Computed values

CH₃OH(ads) → CH₃O(ads) + H(ads) on MeCp-covered Ir(111) (1.9 MeCp/nm²), surface cell area 1.61 nm² by r²SCAN+rVV10//rev-vdW-DF2 (remark: the same calculation in rev-vdW-DF2 missed its lab check on clean surfaces' barriers; any barrier to entering the layer is left out) -> TS energy vs. gas-phase reactant -0.05 eV
conversion of one adsorbed N₂H₄ to 2 adsorbed NH₂ species on the molybdenum (110) surface precovered by C₆H₆ at an areal density of 1.7 per nm², surface cell area 1.75 nm² by rev-vdW-DF2 (remark: this method missed its lab check on clean surfaces' barriers; any barrier to entering the layer is left out) -> TS energy vs. gas-phase reactant -1.17 eV